Calculated properties

According to r2SCAN meta-GGA, the (02-21) surface plane of K2BaBi3O9 in P-3m1, #164 has a γ_surf of 0.9 J/m2. At the r2SCAN meta-GGA level, titanium(IV) carbonate in Pa-3, #205 shows a ρ_calc of 2.62 g cm⁻³, a formation energy with respect to competing phases of 39 meV/atom and a cohesive energy per atom of 6.09 eV per atom.